Within revPBE, PbCdSSe (R3m) is found to have a hole eff. mass (directional harmonic avg.) of 0.528 m0.
Within PET-OMat-S (machine-learned potential), GeSi4C5 (R3m) is found to have a volume per atom of 10.8 Å³/atom.
Al3InAs4 (P2/m) (at 5 GPa) was studied in PET-OMAD-S (machine-learned potential), where its volume per atom equals 18.3 Å³/atom.
Within rVV10, Ge2As2Te5 (P-3m1) (+1.2% biaxial strain in the (0001) plane) is found to have a lattice strain perpendicular to the (0001) planes of -1.233 %.